DFT results

We ran LAK on r²SCAN geometries on an O atom (neighbours Ga at 1.80 Å (which has 4 O), Ga at 1.90 Å (4 O), Zn at 2.01 Å (5 O); 3.42 Å from the defect) at an O vacancy holding two H (charge 0; as two H on metals; the missing O was bonded to 4 In; nearest metals In at 2.1 Å, In at 2.3 Å, In at 2.3 Å, In at 2.5 Å and Zn at 3.5 Å) in low-density non-crystalline InGaZnO<sub>4</sub> (mass density 5.53 g/cm³) (remark: such values missed their lab check; a learned potential made the glass; the structure isn't a minimum in HSE06) and found that its quadrupole coupling C_Q of ¹⁷O is 4.83 MHz and its field-gradient asymmetry η is 0.69.